1. tetragonal Sr$_{4}$P$_{2}$O(001)/trigonal SiO$_{2}$(01$\bar{1}$1) interface: r2SCAN+rVV10 with HSE06 band edges valence offset (film less substrate) 4.08 eV, conduction offset (film less substrate) -1.88 eV
2. Pm-3m K3OI(110) on Pm-3m BaSnO3(110): r2SCAN+rVV10 with HSE06 band edges valence offset (film less substrate) 2.53 eV, conduction offset (film less substrate) 2.30 eV
3. cubic KZnF$_{3}$(100)/cubic GaSb(100) interface: r2SCAN+rVV10 with HSE06 band edges valence offset (film less substrate) -4.28 eV, conduction offset (film less substrate) 1.48 eV
4. cubic CaF$_{2}$(111)/trigonal TiS$_{2}$(0001) interface: r2SCAN+rVV10 with HSE06 band edges valence offset (film less substrate) -3.29 eV, conduction offset (film less substrate) 5.59 eV
5. M'-GdTaO$_{4}$(010)/rhombohedral SnSb$_{2}$Te$_{4}$(0001) interface: r2SCAN+rVV10 with HSE06 band edges (remark: 4f levels left out) valence offset (film less substrate) -3.39 eV, conduction offset (film less substrate) 1.99 eV
6. ilmenite-type CaSnO$_{3}$(10$\bar{1}$4)/tetragonal CdZnTe$_{2}$(100) [zincblende (110)] interface: r2SCAN+rVV10 with HSE06 band edges valence offset (film less substrate) -3.16 eV, conduction offset (film less substrate) 0.113 eV
7. hexagonal MoTe$_{2}$(0001)/tetragonal BaAu$_{2}$O$_{4}$(100) interface: r2SCAN+rVV10 with HSE06 band edges valence offset (film less substrate) 1.66 eV, conduction offset (film less substrate) -0.138 eV
8. trigonal Nd$_{2}$O$_{2}$S(0001)/hexagonal WSe$_{2}$(0001) interface: r2SCAN+rVV10 with HSE06 band edges (remark: 4f levels left out) valence offset (film less substrate) -0.803 eV, conduction offset (film less substrate) 1.67 eV
9. tetragonal CsAgO(101)/orthorhombic SrCaGe(101) interface: r2SCAN+rVV10 with HSE06 band edges valence offset (film less substrate) -2.55 eV, conduction offset (film less substrate) -0.672 eV
10. orthorhombic BaSiN$_{2}$(010)/fluorite ThO$_{2}$(110) interface: r2SCAN+rVV10 with HSE06 band edges valence offset (film less substrate) 2.24 eV, conduction offset (film less substrate) 0.346 eV
11. hexagonal CdS(10$\bar{1}$0)/cubic BaSnO$_{3}$(100) interface: r2SCAN+rVV10 with HSE06 band edges valence offset (film less substrate) 1.65 eV, conduction offset (film less substrate) 1.26 eV
12. proustite Ag$_{3}$AsS$_{3}$(11$\bar{2}$0)/tetragonal MgF$_{2}$(110) interface: r2SCAN+rVV10 with HSE06 band edges valence offset (film less substrate) 5.56 eV, conduction offset (film less substrate) -2.29 eV